ferroelectric LN (space group R3c), Y$_{Nb}$ center, 1 in 8 by Hartree-Fock → net spin magnetisation per cell 2 Bohr magnetons, largest atomic spin magnetic moment 0.878 Bohr magnetons
intermetallic AgCu$_{5}$ (space group P4/mmm) by r²SCAN+D4 → D(E) averaged from about 0.4 eV below to about 0.4 eV above E$_{F}$ 0.279 states/eV per atom
LaCoAl (space group Pbcm), Rh substituting for Co, 1 in 8 by GGA-PBEsol → D(E) averaged from about 0.4 eV below to about 0.4 eV above E$_{F}$ 0.762 states/eV per atom
intermetallic Mg$_{3}$PdIn (space group C2/m) by SCAN+rVV10 → D(E) averaged from about 0.2 eV below to about 0.2 eV above E$_{F}$ 0.274 states/eV per atom